Simulation summary

At the PBEsol level, the neutral point defect V_Cd (site 3 of 3) in MgCd3Hg4Te8 [Pm, No. 6] (32-atom supercell, elemental reference states) shows a formation enthalpy of 2.18 eV. At the AM05 level, a film, in (100) orientation, of VRh2 (around 10 angstroms thick, outermost rhodium swapped out for copper) shows an electron work function of 4.32 eV. According to vdW-DF-C09, the point defect Sc_Al in tetragonal Pt3Al [P4/mbm, No. 127] (substituted fraction x = 1/8) has an electronic density of states near the Fermi level (within about 0.4 eV) of 0.587 states/eV per atom. According to r²SCAN, In5NAs4 [I-4, No. 82] has a unit-cell parameter a of 9.268 Å and a cell parameter along the c axis of 5.883 Å. According to rMS-RPBEl, CaCoNiSi2 [I-4m2, No. 119] has an electronic density of states near the Fermi level (within about 0.2 eV) of 0.689 states/eV per atom. According to rev-vdW-DF2, a (11-20) film of TiAuAl (about 11 Å thick) has an electronic density of states near the Fermi level (within about 0.2 eV) of 1.076 states/eV per atom. At the r²SCAN level, the point defect Al_Li in layered lithium niobite (substituted fraction x = 1/8) shows a substitution energy of 3.69 eV. At the PBEsol level, a (100) slab of CaRhBi2 [P4/nmm, No. 129] (9.0-Å-thick slab) shows a calculated E_gap of 0.00 eV. At the PBEsol level, the point defect Cu_Fe in FeCo3Ga2 [P4/mmm, No. 123] (substituted fraction x = 1/4) shows an electronic density of states near the Fermi level (within about 0.4 eV) of 0.611 states/eV per atom, a near-EF spin polarization of -16.54 %, a net magnetic moment of the simulation cell (spin only) of 14.66 μB and a largest atomic spin magnetic moment of 2.798 μB. According to rVV10, the point defect Si_Bi (site 1 of 3) in Bi3InSe6 [Cm, No. 8] (substituted fraction x = 1/9) has a substitution energy of 1.02 eV. At the PET-OMat-S (machine-learned potential) level, TiNbWAl [F-43m, No. 216] shows a ΔEf of -0.17 eV atom⁻¹. At the HSE12s level, a (10-10) slab of ZrTaAlC [P63mc, No. 186] (13.7-Å-thick slab) shows an electronic density of states near the Fermi level (within about 0.2 eV) of 0.467 states/eV per atom.